First-principles data

| compound | system | method | remark | surface stress along the cell's 5.04 Å edge (positive if tensile) [N/m] | surface stress perpendicular to the cell's 5.04 Å edge (positive if tensile) [N/m] | magnitude of the shear surface stress along the cell's 5.04 Å edge [N/m] |
|---|---|---|---|---|---|---|
| unsupported 6-cation-layer HfO2 (110) slab cleaved from the tetragonal P42/nmc phase | orientation given for a 3.6 × 3.6 × 5.2 Å bulk cell, each surface with 2 NH in place of 2 O per 26 Å² | r2SCAN+rVV10 | not checked against measurements; it may have no barrier to the lower form; only metastable | 2.42 | 4.86 | 0.04 |